- InNZr3 (Pmmm): DFT (r2SCAN) length of lattice vector a 3.340 Å, b 4.390 Å, cell length c 6.390 Å, crystal density 7.133 g/cc, average nearest-neighbor distance ⟨dNN⟩ 2.423 Å
- AgAl5Pd4 (P4/mmm): DFT-PBEsol room-temperature resistivity 9.3 μΩ cm
- C2SiZr (Pmn2_1), on the lattice of TiSiC2: hybrid DFT (HSE06) calculated smallest direct gap 1.144 eV
- Al4AsGaP4 (Imm2): PET-MAD-S 1.6 (machine-learned potential) volume 20.9 A^3/atom